SiH2N(C(CH3)(NCH3))(CH3)* → Me-amd* + SiH2* on the Ru(0001) surface (Me-amd: N,N'-dimethylacetamidinate) was studied in harmonic transition-state theory on r²SCAN+rVV10//rev-vdW-DF2 (remark: the same calculation in rev-vdW-DF2 missed its lab check on barriers), where its base-10 logarithm of the forward reaction rate constant in s⁻¹ at 200 °C equals 10.2, its base-10 logarithm of the forward reaction rate constant in s⁻¹ at 300 °C equals 11.0, its base-10 logarithm of the forward reaction rate constant in s⁻¹ at 400 °C equals 11.5 and its log10(k_rev/s⁻¹) at 300 °C, per site at unit coverages equals 7.7. The reaction NH2(g) + H* → NH3(g) (abstraction by a radical) at a surface Si atom on hydrogen-terminated 4H-SiC(0001) surface (computational cell spanning 0.98 nm^2) was studied in RPBE//r²SCAN+rVV10 (remark: r2SCAN+rVV10 missed its lab check on barriers), where its Ea (from the adsorbed state) equals 0.02 eV, its energy of the activated complex with the isolated reactants taken as zero equals 0.05 eV, its reverse activation energy relative to the adsorbed products equals 1.05 eV and its maximum rise in energy from any state to a later one on the full reaction and desorption profile equals 0.05 eV. the Σ21 (111) twist grain boundary in fcc Cu was studied in RPBE (remark: not checked against measurements), where its work of separation equals 1.93 J/m^2. Within r²SCAN+rVV10//rev-vdW-DF2, the reaction Ti(N(CH3)2)(NH2)* → Ti(N(CH3)2)(NH)* + H* on N/Ti-terminated TiN(100) (remark: the same calculation in rev-vdW-DF2 missed its lab check; the barrier may be too low, as DFT didn't follow the whole path) is found to have a forward barrier Ea,fwd, referenced to the adsorbed reactant of 0.86 eV. Within r²SCAN-D4//ωB97X-D3(BJ), the gas-phase dissociative electron attachment e⁻ + Ga(EtCp)Me2 → Ga(EtCp)Me⁻ (rearranged) + CH3 (remark: not checked against measurements) is found to have a thermodynamic threshold energy at 0 K of 1.39 eV. TiO2 in the rutile structure with Si occupying 1 of the Ti sites in 8 formula units (stress-free, space group C2/m, the ideal rutile cell's axes a ≤ b) was studied in PBEsol on r²SCAN+rVV10 geometries (remark: this method missed its lab check), where its ε∞ along a equals 6.72, its high-frequency dielectric constant along b equals 6.72 and its high-frequency dielectric constant along c equals 8.04. the gas-phase reaction AlMe3(NHMe2) → AlMe3 + HNMe2 was studied in ωB97M(2)//PBE0-D3(BJ) (remark: this method missed its lab check), where its reaction enthalpy for bond cleavage at 298 K equals 116.5 kJ/mol. Within PBEsol ΔSCF on r²SCAN+rVV10 geometries, a C atom (bonded to H, 2 C and Ru; one of 5 alike) of intact adsorbed (2,4-dimethylpentadienyl)(ethylcyclopentadienyl)ruthenium on hydroxylated monoclinic HfO2(-111), with 2.3 terminal OH and 2.3 bridging OH per nm² (coverage 0.76 per nm²) (remark: its lab check passed, but had no case like this) is found to have a C 1s binding energy (referenced to the vacuum level of the adsorbate-free surface, calibrated to one measured line) of 289.95 eV.